adsorbate-free hexagonal La2O3(0001), Si atom (bonded to N and 3 C; one of 2 alike) of intact adsorbed SiMe3(NHSiMe3), adsorbate coverage of 0.83 per nm² by HSE06 ΔSCF on r2SCAN+rVV10 geometries (remark: its lab check passed, but had no case like this; a little less sure, as it converged slowly) -> binding energy Eb of the silicon 2p3/2 level with respect to the vacuum level of the surface without adsorbates (calibrated to one measured line) 105.50 eV
AlN(0001) surface with 3/4 of the topmost Al atoms terminated by OH and the remaining 1/4 by H2O, Si atom (in ClH2Si; bonded to 2 H and Cl, and to O of the surface) of reacted SiH2Cl2 (split into ClH2Si (on O) and Cl (with no bond to the surface)), adsorbate coverage of 1.00 per nm² by HSE06 ΔSCF on r2SCAN+rVV10 geometries (remark: its lab check passed, but had no case like this; the slab has an unscreened polarization field; the surface is metastable, as it has a lower form; the slab's own field lowers the top's lines by roughly 0.55 eV against the substrate's; other products may be lower) -> binding energy Eb of the silicon 2p3/2 level with respect to the vacuum level of the surface without adsorbates (calibrated to one measured line) 106.43 eV
clean (001)-oriented C54 TiSi2 surface, surface Si atom (bonded to 3 Ti, and to O of the adsorbate; 0.1 Å above the adsorbate-free surface's top heavy atom) beside reacted SO2 (split into 2 × O (on Si and Ti) and S (on Si and Ti)), adsorbate coverage of 0.64 per nm² by PBEsol ΔSCF on r2SCAN+rVV10 geometries (remark: its lab check passed, but had no case like this; the thin slab distorts; the surface is metastable, as it has a lower form; other products may be lower) -> binding energy of the Si 2p3/2 photoemission line (zero at the Fermi level, calibrated using one measured line) 100.12 eV, Si 2p3/2 binding energy shift relative to the substrate peak 0.96 eV
clean (100) facet of the cubic polymorph of TaN (distorted structure), Si atom (bonded to 3 H and N) of intact adsorbed trisilylamine, adsorbate coverage of 0.65 per nm² by PBEsol ΔSCF on r2SCAN+rVV10 geometries (remark: its lab check passed, but had no case like this; the thin slab distorts; the surface is metastable, as it has a lower form; the slab is probably too thin, so it may be 0.4 eV off; at best metastable, as a reacted form is lower; a bond of the surface opens) -> binding energy of the Si 2p3/2 photoemission line (zero at the Fermi level, calibrated using one measured line) 101.45 eV
clean (110) face of TiO2 in the rutile structure, Si atom (in Cl3Si; bonded to 3 Cl, and to O of the surface) of the adsorbed product of the step Si2Cl6 → SiCl3* + SiCl3* (SiCl3 = trichlorosilyl), adsorbate coverage of 0.87 per nm² by HSE06 ΔSCF on r2SCAN+rVV10 geometries (remark: its lab check passed, but had no case like this; the product may have lower forms) -> binding energy Eb of the silicon 2p3/2 level with respect to the vacuum level of the surface without adsorbates (calibrated to one measured line) 108.95 eV
pristine aluminum (111) substrate, Si atom (in Cl5Si2; bonded to 2 Cl and Si, and to Al of the surface) of reacted Si2Cl6 (split into Cl5Si2 (on Al) and Cl (on Al)), adsorbate coverage of 0.91 per nm² by RPBE ΔSCF on r2SCAN+rVV10 geometries (remark: its lab check passed, but had no case like this; other products may be lower) -> binding energy of the Si 2p3/2 photoemission line (zero at the Fermi level, calibrated using one measured line) 101.01 eV
pristine β-Si3N4(0001), surface Si atom (bonded to 4 N; 0.6 Å below the adsorbate-free surface's top heavy atom) beside reacted NF3 (split into N (on N) and 3 × F (on Si)), adsorbate coverage of 0.67 per nm² by PBEsol ΔSCF on r2SCAN+rVV10 geometries (remark: its lab check passed, but had no case like this; the surface is metastable, as it has a lower form; other products may be lower) -> binding energy Eb of the silicon 2p3/2 level with respect to the vacuum level of the surface without adsorbates (calibrated to one measured line) 107.41 eV, Si 2p3/2 binding energy shift relative to the substrate peak 0.69 eV
Ir(111), with a quarter layer of O in fcc hollows (2×2), Si atom (bonded to F and 3 C) of intact adsorbed SiMe3F, coverage 0.98 per nm² by RPBE ΔSCF on r2SCAN+rVV10 geometries (remark: its lab check passed, but had no case like this; the hole is probably overscreened in this small cell) -> binding energy of the Si 2p3/2 photoemission line (zero at the Fermi level, calibrated using one measured line) 101.10 eV
(NH2 + H)/Si(100)-(2×1) (one pair per dimer, all NH2 on one side of the row), surface Si atom (bonded to N and 2 Si, and to O of the adsorbate; 1.6 Å below the adsorbate-free surface's top heavy atom) beside reacted N2O (split into N2 (with no bond to the surface) and O (on Si)), adsorbate coverage of 0.85 per nm² by r2SCAN ΔSCF on r2SCAN+rVV10 geometries (remark: other products may be lower) -> binding energy Eb of the silicon 2p3/2 level with respect to the vacuum level of the surface without adsorbates (calibrated to one measured line) 104.69 eV, Si 2p3/2 binding energy shift relative to the substrate peak 1.45 eV, initial-state contribution to the Si 2p3/2 core-level shift relative to the substrate peak 0.72 eV, final-state component of the Si 2p3/2 CLS (referenced to the substrate line) 0.73 eV
bare Rh(111), Si atom (bonded to C and 3 Cl) of intact adsorbed SiMeCl3, coverage 1.01 per nm² by PBEsol ΔSCF on r2SCAN+rVV10 geometries (remark: its lab check passed, but had no case like this; at best metastable, as a reacted form is lower) -> binding energy of the Si 2p3/2 photoemission line (zero at the Fermi level, calibrated using one measured line) 102.56 eV
clean NiSi(010) surface (indexed in Pnma with b as the shortest axis), surface Si atom (bonded to 4 Ni and Si, and to N of the adsorbate; 0.1 Å above the adsorbate-free surface's top heavy atom; one of 3 alike) beside reacted Sn(NMe2)4 (split into C6H18N3Sn (on Ni and Si) and C2H6N (on Si)), adsorbate coverage of 0.44 per nm² by RPBE ΔSCF on r2SCAN+rVV10 geometries (remark: its lab check passed, but had no case like this; the thin slab distorts; the surface is metastable, as it has a lower form; other products may be lower) -> binding energy of the Si 2p3/2 photoemission line (zero at the Fermi level, calibrated using one measured line) 99.79 eV, Si 2p3/2 binding energy shift relative to the substrate peak 0.12 eV
H:Si0.5Ge0.5(100)-(2×1) with both atoms of every dimer singly H-terminated, surface Si atom (bonded to Si and 2 Ge, and to Si of the adsorbate; level with the adsorbate-free surface's top heavy atom) beside the adsorbed product of the step Si-H* + SiH(NMe2)3 → Si-SiH(NMe2)2* + HNMe2, adsorbate coverage of 0.82 per nm² by HSE06 ΔSCF on r2SCAN+rVV10 geometries (remark: its lab check passed, but had no case like this; one random arrangement of the alloy; the product may have lower forms) -> binding energy Eb of the silicon 2p3/2 level with respect to the vacuum level of the surface without adsorbates (calibrated to one measured line) 103.93 eV, Si 2p3/2 binding energy shift relative to the substrate peak -0.07 eV
bare CoSi2(111), ending in a Si-Co-Si trilayer, surface Si atom (bonded to 3 Co and 2 Si, and to N of the adsorbate; 0.1 Å above the adsorbate-free surface's top heavy atom) beside intact adsorbed Al(NMe2)3, coverage 0.91 per nm² by PBEsol ΔSCF on r2SCAN+rVV10 geometries (remark: its lab check passed, but had no case like this) -> binding energy of the Si 2p3/2 photoemission line (zero at the Fermi level, calibrated using one measured line) 99.64 eV, Si 2p3/2 binding energy shift relative to the substrate peak 0.06 eV
a-Ta2O5 (4.7 OH/nm²), Si atom (in C3H9Si; bonded to 3 C, and to O of the surface) of reacted SiMe3Cl (split into C3H9Si (on O) and Cl (with no bond to the surface)), adsorbate coverage of 0.79 per nm² by PBEsol ΔSCF on r2SCAN+rVV10 geometries (remark: its lab check passed, but had no case like this; one small patch, and a learned potential made the glass; the surface is metastable, as it has a lower form; other products may be lower) -> binding energy Eb of the silicon 2p3/2 level with respect to the vacuum level of the surface without adsorbates (calibrated to one measured line) 104.93 eV
am-HfO2 with a surface F concentration of 6.7 at./nm², Si atom (in Cl5Si2; bonded to 2 Cl and Si, and to F of the surface) of reacted Si2Cl6 (split into Cl5FSi2 (with F from the slab, on Hf) and Cl (on Hf)), adsorbate coverage of 0.84 per nm² by PBEsol ΔSCF on r2SCAN+rVV10 geometries (remark: its lab check passed, but had no case like this; one small patch, and a learned potential made the glass; the surface is metastable, as it has a lower form; other products may be lower) -> binding energy Eb of the silicon 2p3/2 level with respect to the vacuum level of the surface without adsorbates (calibrated to one measured line) 109.13 eV
pristine β-Ga2O3(010), Si atom (in H5Si2; bonded to 3 H and Si) of reacted Si2H6 (split into H5Si2 (on O) and H (on Ga)), adsorbate coverage of 0.73 per nm² by PBEsol ΔSCF on r2SCAN+rVV10 geometries (remark: its lab check passed, but had no case like this; the surface is metastable, as it has a lower form; other products may be lower) -> binding energy Eb of the silicon 2p3/2 level with respect to the vacuum level of the surface without adsorbates (calibrated to one measured line) 106.75 eV
hydroxylated monoclinic ZrO2(-111), with 4.5 bridging OH per nm², Si atom (in ClH2Si; bonded to 2 H and Cl, and to 2 O of the surface) of the adsorbed product of the step O-H* + SiH2Cl2 → O-SiH2Cl* + HCl, coverage 0.75 per nm² by HSE06 ΔSCF on r2SCAN+rVV10 geometries (remark: its lab check passed, but had no case like this; the product may have lower forms) -> binding energy Eb of the silicon 2p3/2 level with respect to the vacuum level of the surface without adsorbates (calibrated to one measured line) 106.25 eV
pristine copper (111) substrate, Si atom (bonded to 2 H and 2 C, and to 2 Cu of the surface) of intact adsorbed SiH2Me2, adsorbate coverage of 1.14 per nm² by PBEsol ΔSCF on r2SCAN+rVV10 geometries (remark: its lab check passed, but had no case like this) -> binding energy of the Si 2p3/2 photoemission line (zero at the Fermi level, calibrated using one measured line) 100.26 eV
α-cristobalite SiO2(101) slab terminated by 2.4 Me3SiO and 2.4 OH groups per nm² of surface, Si atom (in Cl2Si; bonded to 2 Cl, and to C and Si of the surface) of reacted SiCl2 (turned into CH3Cl2Si (with CH3 from the slab, on Si)), adsorbate coverage of 0.61 per nm² by PBEsol ΔSCF on r2SCAN+rVV10 geometries (remark: its lab check passed, but had no case like this; one of several forms of this termination; other products may be lower) -> binding energy Eb of the silicon 2p3/2 level with respect to the vacuum level of the surface without adsorbates (calibrated to one measured line) 106.34 eV, Si 2p3/2 binding energy shift relative to the substrate peak -1.24 eV
bare Pt(111), Si atom (in ClH2Si; bonded to 2 H and Cl, and to Pt of the surface) of the adsorbed product of the step SiH2Cl2 → SiH2Cl* + Cl*, coverage 0.94 per nm² by r2SCAN ΔSCF on r2SCAN+rVV10 geometries (remark: its lab check passed, but had no case like this; the program warned about the relaxation's electronic state; the product may have lower forms) -> binding energy of the Si 2p3/2 photoemission line (zero at the Fermi level, calibrated using one measured line) 100.15 eV
pristine tungsten (110) substrate, Si atom (in SiH; bonded to H, and to 4 W of the surface) of the adsorbed product of the step SiH3* → SiH2* + H* (earlier: SiH4 dissociates at its bond to H), adsorbate coverage of 0.88 per nm² by RPBE ΔSCF on r2SCAN+rVV10 geometries (remark: its lab check passed, but had no case like this; the product may have lower forms) -> binding energy of the Si 2p3/2 photoemission line (zero at the Fermi level, calibrated using one measured line) 99.31 eV
fluorinated wurtzite ZnO(10-10) (F coverage 11.9 nm⁻²), Si atom (bonded to 2 N and 2 C) of intact adsorbed SiMe2(NMe2)2, adsorbate coverage of 0.75 per nm² by PBEsol ΔSCF on r2SCAN+rVV10 geometries (remark: its lab check passed, but had no case like this; the surface is metastable, as it has a lower form; a bond of the surface opens) -> binding energy Eb of the silicon 2p3/2 level with respect to the vacuum level of the surface without adsorbates (calibrated to one measured line) 107.56 eV
fully NH-covered TiN(111), with NH on the N sites that continue the bulk lattice, Si atom (in SiH2; bonded to 2 H, and to 2 N of the surface) of reacted SiH2I2 (split into SiH2 (on N) and 2 × I (with no bond to the surface)), adsorbate coverage of 1.08 per nm² by r2SCAN ΔSCF on r2SCAN+rVV10 geometries (remark: its lab check passed, but had no case like this; an idealized termination; other products may be lower) -> binding energy of the Si 2p3/2 photoemission line (zero at the Fermi level, calibrated using one measured line) 100.89 eV
bare Ge(100) p(2×2) surface with tilted dimers, Si atom (in C4H12NSi; bonded to 2 H and N, and to Ge of the surface) of the adsorbed product of the step SiH2(NEt2)2 → SiH2(NEt2)* + NEt2*, adsorbate coverage of 0.78 per nm² by r2SCAN ΔSCF on r2SCAN+rVV10 geometries (remark: its lab check passed, but had no case like this; the product may have lower forms) -> binding energy Eb of the silicon 2p3/2 level with respect to the vacuum level of the surface without adsorbates (calibrated to one measured line) 104.94 eV